Calculated properties

rev-vdW-DF2 run on Hf(CH₃NCH₂)(N(CH₃)₂)* on mixed Hf/N-terminated HfN(100) (remark: the program warned about an electronic state) finished: q_Bader(ads) = -0.50 e, Δφ on adsorption at 1.03 nm² per adsorbate = 0.31 eV, harmonic ν_max of the adsorbate = 2993 cm-1
r2SCAN+rVV10 run on trimethylsiloxy-functionalized α-cristobalite SiO₂(101) (2.4 OSiMe3 and 2.4 OH per nm²) with adsorbed CH₄, coverage 0.61 per nm², intact (remark: one of several forms of this termination) finished: total Bader charge summed over the adsorbate atoms, net of nuclear charge = 0.00 e, shift in the local vacuum level above the surface upon adsorption = 0.01 eV
rev-vdW-DF2 run on N atom adsorbed on Ir(111) at an O precoverage of 9.7 nm⁻², 1.03 nm² cell (remark: the layer rearranges into a higher form than its reference, and a lower one may exist; the search may have missed a lower arrangement of the layer) finished: q_Bader(ads) = -0.63 e, work function shift upon adsorption = 0.12 eV, harmonic ν_max of the adsorbate = 604 cm-1
rev-vdW-DF2 run on Al(acac) adsorbed on Ni(111), acac: acetylacetonate finished: q_Bader(ads) = 1.06 e, Δφ on adsorption at 0.85 nm² per adsorbate = -1.53 eV, harmonic ν_max of the adsorbate = 3119 cm-1
r2SCAN+rVV10 run on XeF2 adsorbed on Si(100)-(2×1), with one Cl on each dimer atom, coverage 0.85 per nm², intact (remark: at best metastable, as a reacted form is lower in r2SCAN+rVV10) finished: total Bader charge summed over the adsorbate atoms, net of nuclear charge = -0.03 e, shift in the local vacuum level above the surface upon adsorption = -0.09 eV
r2SCAN+rVV10 run on VO(OiPr)3 adsorbed on hydroxylated α-Al2O3(0001), with 15.3 bridging OH per nm², coverage 0.73 per nm², intact finished: total Bader charge summed over the adsorbate atoms, net of nuclear charge = 0.00 e, shift in the local vacuum level above the surface upon adsorption = -0.03 eV
r2SCAN+rVV10 run on pyridine adsorbed on fluorinated anatase TiO2(101), with 5.2 terminal F and 5.2 bridging F per nm², coverage 0.86 per nm², intact finished: total Bader charge summed over the adsorbate atoms, net of nuclear charge = 0.22 e, shift in the local vacuum level above the surface upon adsorption = -1.51 eV
rev-vdW-DF2 run on BC/t-MoSi₂(112) (Si-terminated) finished: q_Bader(ads) = -2.18 e, Δφ on adsorption at 1.24 nm² per adsorbate = 0.07 eV, harmonic ν_max of the adsorbate = 1218 cm-1
rev-vdW-DF2 run on CH3C(CH3)OH adsorbed on Cu(111) finished: q_Bader(ads) = -0.20 e, Δφ on adsorption at 0.9 nm² per adsorbate = -0.60 eV, harmonic ν_max of the adsorbate = 3553 cm-1
rev-vdW-DF2 run on RuF adsorbed on Ru(0001) already carrying 3.9 O adatoms per square nanometre, 1.02 nm² cell finished: q_Bader(ads) = -0.14 e, work function shift upon adsorption = 0.65 eV, harmonic ν_max of the adsorbate = 620 cm-1
r2SCAN+rVV10 run on EtSH adsorbed on aminated monoclinic HfO2(001), with 3.8 bridging NH2 and 3.8 bridging OH per nm², coverage 0.95 per nm², intact (remark: the surface is metastable, as it has a lower form) finished: total Bader charge summed over the adsorbate atoms, net of nuclear charge = 0.04 e, shift in the local vacuum level above the surface upon adsorption = -0.60 eV
rev-vdW-DF2 run on surface-bound Mo(NH₃)(CO)₅ on (001)-oriented, Mo/N-terminated beta-phase Mo₂N finished: q_Bader(ads) = -2.41 e, Δφ on adsorption at 1.62 nm² per adsorbate = 0.33 eV, harmonic ν_max of the adsorbate = 3461 cm-1
r2SCAN+rVV10 run on hexafluoroacetylacetone (enol) adsorbed on bare Mo(110), coverage 0.89 per nm², intact finished: total Bader charge summed over the adsorbate atoms, net of nuclear charge = -1.72 e, Δφ upon adsorption = -0.12 eV
rev-vdW-DF2 run on CHCHCHCC* on Ni/Si-terminated NiSi(111) finished: q_Bader(ads) = -2.86 e, Δφ on adsorption at 1.16 nm² per adsorbate = -0.43 eV, harmonic ν_max of the adsorbate = 3056 cm-1
rev-vdW-DF2 run on AlFI₃* on Al/Rh-terminated RhAl(110) (remark: an adsorbate has partly split; some starts fell apart, so it may be short-lived) finished: q_Bader(ads) = -0.27 e, Δφ on adsorption at 1.01 nm² per adsorbate = 0.04 eV, harmonic ν_max of the adsorbate = 540 cm-1
rev-vdW-DF2 run on SiH3SiHSiH3 adsorbed on Si-terminated C54-TiSi2(111) finished: q_Bader(ads) = -0.23 e, Δφ on adsorption at 1.36 nm² per adsorbate = 0.12 eV, harmonic ν_max of the adsorbate = 2133 cm-1